Compound	System	Functional	Remark	Result
clean β-Si₃N₄(0001) surface	C atom (bonded to H, 2 C and Mg) of adsorbed MgCp2 (with a ligand detached from its metal), coverage 0.67 per nm²	r2SCAN+rVV10	the surface is metastable, as it has a lower form; partly dissociated, with a bond stretched by over 18%; at best metastable, as a reacted form is lower	bond distance R(C–H) 1.08 Å; minimum C–C bond length 1.36 Å; max. C-C bond distance 1.48 Å; bond distance R(C–Mg) 2.50 Å; height above the topmost non-hydrogen atom of the adsorbate-free surface 2.3 Å
polar Pca2₁ Hf₀.₅Zr₀.₅O₂ with cation-site fractions of 9.38% Y and 9.38% V	stress-free, one quasi-random Hf13Zr13Y3V3O64 cell, single domain, axis 1 the long one and 3 along the polarization as counted from fluorite	r2SCAN+rVV10	not checked against measurements; the polar phase is strongly distorted	second-order elastic constant C44 54 GPa; second-order elastic constant C55 15 GPa; second-order elastic constant C66 68 GPa
antiferrodistortive O₃SrTi	Ti-site Mo, net spin 0 μB at charge +2 and 1 μB at charge +1	HSE06 + one-dimensional multiphonon theory	the carrier changes its orbital on the way; depends on the cell's size; may include a distortion of the host itself; depends on where the coupling is taken; such values missed their lab check badly, and real capture can be far faster	direct MPE hole capture cross section at 300 K (initial charge +1) 4.6e-22 cm²; direct MPE hole capture cross section at 150 K (initial charge +1) 1.5e-22 cm²; direct MPE hole capture cross section at 450 K (initial charge +1) 2e-21 cm²; nonradiative hole capture coefficient at 300 K, direct multiphonon emission, for a centre initially in charge state +1 3e-15 cm³/s; activation energy of the hole capture cross section near 300 K for charge state +1 0.08 eV
hexagonal GeO₂	Si–Al defect pair (Si_{Ge}–Al_{Ge}), charge -1, atom: Al with 4 O at 1.74 to 1.75 Å, part of the defect	r2SCAN ΔSCF	such values missed their lab check, which had only other elements	Al 2p core-level shift with respect to Al_Ge in the -1 charge state 0.03 eV; initial-state term of ΔEB(Al 2p) (reference: Al on the Ge site, defect charge -1) -0.02 eV; core-hole screening contribution to the Al 2p binding-energy shift with respect to substitutional Al_Ge with charge -1 0.05 eV